DFT results

orthorhombic Sr-In compound Sr3In4 (Immm, orthorhombic); HSE; calculated band gap: 0.00 eV
hexagonal W-Ru-Al compound W2RuAl3 (P6_3/mmc, hexagonal); revTPSS; mean density of states in a window of roughly ±0.4 eV centred on EF: 0.486 states/eV per atom
rhombohedral Ir-Au-Cu compound IrAuCu2 (R3m, rhombohedral), on the lattice of NiAuCu2; AM05; calculated band gap: 0.00 eV
tetragonal ordered ZnIn0.5Ga0.5 (P4/mmm, tetragonal); rVV10 (remark: doubtful: it relaxed to a cell whose proportions differ from the given one's by over 8%); formation energy per atom: 0.09 eV per atom